First-principles data

clean W(110), surface W atom (bonded to 10 W, and to 2 C of the adsorbate; level with the adsorbate-free surface's top heavy atom; one of 2 alike) beside intact adsorbed pyrrole, 0.88 nm⁻² coverage by r2SCAN+rVV10 => shortest bond length W-W 2.70 Å, longest bond length W-W 3.28 Å, shortest bond length W-C (to the adsorbate) 2.19 Å, longest bond length W-C (to the adsorbate) 2.38 Å
O vacancy (V_O) in an unsupported BiOCl monolayer by DFT-HSE06 (remark: not checked against measurements) => formation energy when neutral (from O2 gas) 3.81 eV
gas-phase dissociative electron attachment e⁻ + AlMe2(NEtMe) → AlMe(NEtMe)⁻ + CH3 by PBE0-D3(BJ)//ωB97X-D3(BJ) (remark: not checked against measurements) => thermochemical threshold energy at 0 K 2.51 eV
gaseous Mo(PF3)2⁻, doublet, anion of: bis(trifluorophosphine)molybdenum by PBE0-D3(BJ)//ωB97X-D3(BJ) => electronic energy of the quartet relative to the doublet 0.33 eV
amorphous HfO2 with 6.7×10¹⁴ OH/cm², reaction Hf(NEtMe)4 → HfC12H32N4(H)* (in which the surface's O-H bond parts, with what it took from the surface in brackets; Hf(NEtMe)4 = tetrakis(ethylmethylamido)hafnium) at a full inhibitor layer of (dimethylamino)trimethylsilane (bound by SiMe3(NMe2) + H* → SiC3H9* + C2H7N; 2.5 per nm²), surface cell area 1.19 nm², p = 10 Pa by transition-state theory on optB88-vdW//r2SCAN+rVV10 (remark: not checked against measurements; a product has no bond to the surface, and might desorb; an unconfirmed saddle; one patch of a glass that a learned potential made; with estimated vibrations) => log10 of the reverse rate constant in s⁻¹ (250 °C) 12.9
gas-phase reaction Si(NHiPr)(NMe2)3 → SiH(NMe2)3 + HN=CMe2 by r2SCAN-D4//PBE0-D3(BJ) (remark: not checked against measurements) => reaction enthalpy at 298 K 148.2 kJ/mol
F on O's site in amorphous In-Ga-Zn oxide (In:Ga:Zn = 3:1:2), at an O site originally bonded to In at 2.07 Å, In at 2.13 Å, In at 2.15 Å by DFT-r2SCAN (remark: a learned potential made the glass; not checked against measurements; one site in one model; the ion has left its site, so it's more like an interstitial near a neutral vacancy) => transition level below conduction band (+1/-1) -1.06 eV
N dopant at the O site of amorphous Ga-Zn-O with cation ratio Ga:Zn = 5:1, relative to half a molecule each of N2 and O2, electron chemical potential at the CBM, O site originally bonded to Ga at 1.83, 1.84 and 1.92 Å by HISS (remark: a learned potential made the glass; not checked against measurements, and a related check on crystals missed; one site in one model) => formation energy (charge +1) 7.46 eV, formation energy (charge -1) 2.45 eV